* tetragonal cerium thorium phosphide (CeThP₂) in P4/mmm: PBE net moment 0.17 μB per atom
* CsCoHfI7 in R3m: PBE net moment 0.00 μB per atom
* triclinic manganese fluoride (Mn₂F₅) in P-1: r2SCAN+U net moment 0.00 μB per atom
* orthorhombic Mn₂N₃Sb in Amm2: PBE net moment 0.38 μB per atom
* monoclinic potassium diiodoaurate in P2₁/c: r2SCAN+rVV10 net moment 0.00 μB per atom
* orthorhombic ILuO₄Y₂ in Cmcm: HSE06 net moment 0.00 μB per atom
* tetragonal lithium chromium oxide in I4₁/amd: r2SCAN net moment 0.00 μB per atom
* K2NaZn3P3 in P-6m2: HSE06 net moment 0.00 μB per atom
* BaCuSbSe3 in Cmcm: r2SCAN+rVV10 net moment 0.00 μB per atom
* orthorhombic sodium lithium telluride (NaLiTe) in Pnma: PBE net moment 0.00 μB per atom
* cubic intermetallic YPd₂Cd in Fm-3m: PBE net moment 0.00 μB per atom
* cubic Cs₆IKO₂ in Fm-3m: r2SCAN net moment 0.00 μB per atom